DFT results

According to transition-state theory on r2SCAN+rVV10 (no better than guessing on published processes), the initial uptake of bis(tert-butylimido)bis(dimethylamido)molybdenum after the inhibitor trimethoxy(propyl)silane (100 Pa; a layer with a one-molecule gap in each cell wherever it stays) on bare TiN(100) versus amorphous SiO2 with 4.1 OH per nm² (precursor at 10 Pa) (remark: this method missed its lab check on sticking probabilities; first steps on ideal surfaces, not a film's selectivity; one patch of a glass that a learned potential made; the limits are for a further step that takes 1 s or no time; the slab has a lower form; this approach missed its lab check on selectivity; uptake on SiO2 may be too high; uptake on TiN(100) may be too high) has a lower bound of log10 of the TiN(100)-to-SiO2 uptake-rate ratio at 150 °C of -14.4 and an upper limit of log10 of the uptake rate on TiN(100) over that on SiO2 at 150 °C of -11.1.